First-principles data

ZnHfO3 (R3c) by HSE06+BSE → refractive index at 589 nm including excitonic effects 2.094